crystal & space group & functional & result \\
\hline
monoclinic (NH$_{4}$)$_{2}$Cu$_{3}$(PO$_{3}$F)$_{4}$ & P2$_{1}$/c & r²SCAN+rVV10 & elastic stiffness constant C$_{11}$ 52.4 GPa; elastic stiffness constant C$_{12}$ 28.2 GPa; elastic stiffness constant C$_{13}$ 30.0 GPa; elastic stiffness constant C$_{22}$ 96.9 GPa; elastic stiffness constant C$_{23}$ 38.5 GPa; elastic stiffness constant C$_{33}$ 75.4 GPa \\
orthorhombic LuNiGe$_{2}$ & Immm & DFT-r2SCAN & elastic stiffness constant C$_{44}$ 66.6 GPa; elastic stiffness constant C$_{55}$ 46.0 GPa; elastic stiffness constant C$_{66}$ 61.7 GPa \\
monoclinic BaZrV$_{2}$O$_{8}$ & C2/m & DFT-r2SCAN & elastic stiffness constant C$_{46}$ -8.2 GPa \\
Sr2Mg3Si4 & C2/m & DFT-r2SCAN & elastic stiffness constant C$_{46}$ 3.0 GPa \\
monoclinic Ca$_{2}$AgZn$_{2}$ & C2/c & DFT-r2SCAN & elastic stiffness constant C$_{44}$ 17.2 GPa; elastic stiffness constant C$_{55}$ 29.4 GPa; elastic stiffness constant C$_{66}$ 8.5 GPa; elastic stiffness constant C$_{15}$ -10.7 GPa; elastic stiffness constant C$_{25}$ -0.3 GPa; elastic stiffness constant C$_{35}$ -1.5 GPa \\
SrFeN2 & P-1 & DFT-r2SCAN & elastic stiffness constant C$_{45}$ -1.5 GPa; elastic stiffness constant C$_{46}$ -0.1 GPa; elastic stiffness constant C$_{56}$ 6.1 GPa \\
cubic NaBa$_{4}$Bi$_{3}$O$_{12}$ & Im$\bar{3}$m & DFT-r2SCAN & elastic stiffness constant C$_{11}$ 205 GPa; elastic stiffness constant C$_{12}$ 52.0 GPa; elastic stiffness constant C$_{44}$ 53.7 GPa \\
C8H8Cl2CuN4O8 & C2/c & r²SCAN+rVV10 & elastic stiffness constant C$_{44}$ 30.6 GPa; elastic stiffness constant C$_{55}$ 15.8 GPa; elastic stiffness constant C$_{66}$ 8.1 GPa; elastic stiffness constant C$_{15}$ -13.0 GPa; elastic stiffness constant C$_{25}$ -3.7 GPa; elastic stiffness constant C$_{35}$ -10.6 GPa \\
SrAu2Si & Cmcm & DFT-r2SCAN & elastic stiffness constant C$_{44}$ 20.0 GPa; elastic stiffness constant C$_{55}$ 31.1 GPa; elastic stiffness constant C$_{66}$ 33.1 GPa \\
ZrIrAl & P-62m & DFT-r2SCAN & elastic stiffness constant C$_{11}$ 246 GPa; elastic stiffness constant C$_{12}$ 119 GPa; elastic stiffness constant C$_{13}$ 169 GPa; elastic stiffness constant C$_{33}$ 187 GPa; elastic stiffness constant C$_{44}$ 85.5 GPa \\
triclinic C$_{10}$H$_{10}$N$_{4}$OS & P$\bar{1}$ & r²SCAN+rVV10 & elastic stiffness constant C$_{11}$ 35.0 GPa; elastic stiffness constant C$_{12}$ 25.2 GPa; elastic stiffness constant C$_{13}$ 10.1 GPa; elastic stiffness constant C$_{22}$ 29.4 GPa; elastic stiffness constant C$_{23}$ 10.4 GPa; elastic stiffness constant C$_{33}$ 22.8 GPa \\
monoclinic GeOF$_{2}$ & P2$_{1}$ & r²SCAN+rVV10 & elastic stiffness constant C$_{44}$ 15.1 GPa; elastic stiffness constant C$_{55}$ 11.1 GPa; elastic stiffness constant C$_{66}$ 11.4 GPa; elastic stiffness constant C$_{15}$ -0.9 GPa; elastic stiffness constant C$_{25}$ -1.1 GPa; elastic stiffness constant C$_{35}$ 0.8 GPa \\
WNiIr & Imm2 & DFT-r2SCAN & elastic stiffness constant C$_{11}$ 543 GPa; elastic stiffness constant C$_{12}$ 264 GPa; elastic stiffness constant C$_{13}$ 142 GPa; elastic stiffness constant C$_{22}$ 408 GPa; elastic stiffness constant C$_{23}$ 274 GPa; elastic stiffness constant C$_{33}$ 575 GPa \\
LiV2(PO4)3 & P21/c & r²SCAN+U & elastic stiffness constant C$_{46}$ -6.0 GPa \\
YB2C & Pbam & DFT-r2SCAN & elastic stiffness constant C$_{11}$ 422 GPa; elastic stiffness constant C$_{12}$ 98.8 GPa; elastic stiffness constant C$_{13}$ 62.6 GPa; elastic stiffness constant C$_{22}$ 533 GPa; elastic stiffness constant C$_{23}$ 64.8 GPa; elastic stiffness constant C$_{33}$ 305 GPa \\
tetragonal SrHfRh$_{2}$ & P4/mmm & DFT-r2SCAN & elastic stiffness constant C$_{11}$ 188 GPa; elastic stiffness constant C$_{12}$ 71.9 GPa; elastic stiffness constant C$_{13}$ 60.5 GPa; elastic stiffness constant C$_{33}$ 175 GPa; elastic stiffness constant C$_{44}$ 32.7 GPa; elastic stiffness constant C$_{66}$ 39.9 GPa \\
orthorhombic Ca$_{2}$Ag$_{3}$ & Cmce & DFT-r2SCAN & elastic stiffness constant C$_{44}$ 19.5 GPa; elastic stiffness constant C$_{55}$ 33.6 GPa; elastic stiffness constant C$_{66}$ 17.8 GPa \\
monoclinic TaV$_{6}$Mo$_{2}$ & C2/m & DFT-r2SCAN & elastic stiffness constant C$_{46}$ -1.1 GPa \\
tetragonal Mg$_{2}$PtAu$_{4}$ & I4/mmm & DFT-r2SCAN & elastic stiffness constant C$_{11}$ 190 GPa; elastic stiffness constant C$_{12}$ 97.3 GPa; elastic stiffness constant C$_{13}$ 103 GPa; elastic stiffness constant C$_{33}$ 149 GPa; elastic stiffness constant C$_{44}$ 65.9 GPa; elastic stiffness constant C$_{66}$ 34.2 GPa \\
orthorhombic Sr$_{4}$Cu$_{3}$Al & Pmm2 & DFT-r2SCAN & elastic stiffness constant C$_{11}$ 50.2 GPa; elastic stiffness constant C$_{12}$ 24.2 GPa; elastic stiffness constant C$_{13}$ 22.4 GPa; elastic stiffness constant C$_{22}$ 37.1 GPa; elastic stiffness constant C$_{23}$ 25.7 GPa; elastic stiffness constant C$_{33}$ 29.2 GPa \\
hexagonal TiWRh$_{6}$ & P$\bar{6}$m2 & DFT-r2SCAN & elastic stiffness constant C$_{11}$ 488 GPa; elastic stiffness constant C$_{12}$ 178 GPa; elastic stiffness constant C$_{13}$ 171 GPa; elastic stiffness constant C$_{33}$ 537 GPa; elastic stiffness constant C$_{44}$ 118 GPa \\
rhombohedral MgAl$_{2}$O$_{4}$ & R3m & DFT-r2SCAN & elastic stiffness constant C$_{11}$ 377 GPa; elastic stiffness constant C$_{12}$ 127 GPa; elastic stiffness constant C$_{13}$ 97.0 GPa; elastic stiffness constant C$_{33}$ 402 GPa; elastic stiffness constant C$_{44}$ 93.9 GPa; elastic stiffness constant C$_{14}$ 42.5 GPa \\
Ag2Te & P212121 & DFT-r2SCAN & elastic stiffness constant C$_{11}$ 67.9 GPa; elastic stiffness constant C$_{12}$ 29.5 GPa; elastic stiffness constant C$_{13}$ 37.0 GPa; elastic stiffness constant C$_{22}$ 78.2 GPa; elastic stiffness constant C$_{23}$ 46.7 GPa; elastic stiffness constant C$_{33}$ 94.0 GPa \\
HfNiAs2 & P4/nmm & DFT-r2SCAN & elastic stiffness constant C$_{11}$ 221 GPa; elastic stiffness constant C$_{12}$ 98.4 GPa; elastic stiffness constant C$_{13}$ 115 GPa; elastic stiffness constant C$_{33}$ 201 GPa; elastic stiffness constant C$_{44}$ 68.7 GPa; elastic stiffness constant C$_{66}$ 70.1 GPa \\